| formula | symmetry | case | functional | remark | electron band mass [m₀] | observed |
|---|---|---|---|---|---|---|
| Bi2CaO6 | P-31m | ε_biax = +0.5% in the (10-10) plane | HSE06 | - | 0.38 | - |
| Pb2HgZn2Te5 | R3m | - | LDA | - | 0.42 | - |
| C2N4O4Se3 | C2/c | - | LDA | - | 2.21 | - |
| Pb2Rb2AsP | R3m | lattice parameters set to Cs2Pb2AsP values | r2SCAN | - | 0.32 | - |
| GaNiInF6 | P312 | - | HISS | - | 0.93 | - |
| bismuth tungstate | C2/m | -1.5% uniaxial deformation along [010] | r2SCAN | doubtful | 1.13 | - |
| Sn3ZnPb2S6 | C2/m | - | r2SCAN | - | 0.17 | - |
| ZnGaAlS4 | I-4 | - | r2SCAN | - | 0.28 | - |
| AlCr2LuO6 | R3 | - | r2SCAN+rVV10 | doubtful | 1.95 | - |
| Au2PbSiSe4 | I222 | - | MS0 | - | 0.53 | - |
| bismuth bromide | R-3 | - | HLE17 | - | 1.04 | - |
| Ir4As4Te3Se | R3 | - | HSE06 | doubtful | 0.37 | - |
| Bi2Ge3O9 | P63/m | -1.2% biaxial strain in the (11-20) plane | r2SCAN+D3(BJ) | - | 0.94 | - |
| ZrGe2Si3N8 | Cc | - | PBEsol | doubtful: two programs disagree under PBEsol | 0.44 | - |
| KMgCuTe2 | P2/c | - | HLE16 | - | 0.79 | - |
| PdTe2Br6 | P-1 | at 8 GPa | LDA | - | 0.35 | - |
| Na4LiI5 | R-3m | +2% biaxial strain in the (11-20) plane, other dimensions held | PBEsol | - | 0.27 | - |
| GaSbSe | Cm | P = 1 GPa | GLLB-SC | - | 0.57 | - |
| Zn4PbSe5 | I-4m2 | - | MS2 | - | 0.48 | - |
| Ga3InPSb3 | Amm2 | - | r2SCAN | doubtful: the gap is so narrow that the bands may be inverted | 0.03 | - |
| magnesium sesquicarbide | Pnnm | ε_biax = -2% in the (001) plane | LMBJ | - | 0.52 | - |
| C6H2B2Cl2O4 | P-1 | at 1 GPa | rVV10 | doubtful: two programs disagree under rVV10 | 1.69 | - |
| Hf2FePtSb2 | I-42d | +1.2% biaxial strain in the (001) plane | HSE06 | - | 0.91 | - |
| HgZnSSe | P3m1 | ε_biax = -3% in the (10-10) plane | PBEsol | doubtful: the gap is so narrow that the bands may be inverted | 0.05 | - |
| gurimite (barium orthovanadate) | - | - | HSE06 | - | 1.78 | - |
| CdZn3Mg4Se8 | C2 | +3% uniaxial deformation along [001] | PBEsol | - | 0.14 | - |
| phenacite-type germanium nitride | - | under biaxial strain of +3% in the (11-20) plane, other dimensions fixed | HSE06 | - | 0.24 | - |
| RbCsO2 | C2/c | lattice parameters set to CsKO2 values | r2SCAN | - | 0.99 | - |
| barium sulfide | Pm-3m | P = 6 GPa | PBEsol+D3(BJ) | - | 0.26 | - |
| Zn3Hg2MgTe6 | P3m1 | - | PBEsol | - | 0.04 | - |
| MgCa3Ge4O12 | Pm | - | r2SCAN | - | 0.48 | - |
| wurtzite CdTe | P63mc | -0.8% biaxial strain in the (10-10) plane | r2SCAN | - | 0.09 | unstrained CdTe (F-43m): electron mass = 0.11 m_e (density-of-states) |